Calculated properties

Within B2GP-PLYP-D3(BJ)//ωB97X-D3(BJ), the gas-phase ion-pair formation e⁻ + C2F5CH=CH2 → CH2CHCF2CF2⁺ + F⁻ + e⁻ (parent molecule: 3,3,4,4,4-pentafluoro-1-butene) (remark: not checked against measurements) is found to have a thermochemical threshold energy at 0 K of 10.25 eV.
Within ωB97M-V//ωB97X-D3(BJ), the gas-phase dissociative ionization e⁻ + CoHCl → CoCl⁺ + H + 2 e⁻ (remark: not checked against measurements) is found to have a thermochemical threshold energy at 0 K of 11.35 eV.